When CsRb3Na2O6 (Pmm2) is calculated with WC (remark: doubtful: it includes the strain energy of another functional's geometry), the energy of mixing from CsRbO2 and RbNaO2 in the Pmmn structure is 28.70 meV/atom.